DFT results

Task: estimate the r2SCAN+rVV10 result for Hg₂PO₃F [Cm, #8] (remark: without LO-TO splitting).
Answer: highest Γ-point phonon frequency 1172 cm⁻¹

Task: estimate the r²SCAN result for GeB2O5 [P3221] (remark: without LO-TO splitting).
Answer: highest Γ-point phonon frequency 1421 cm⁻¹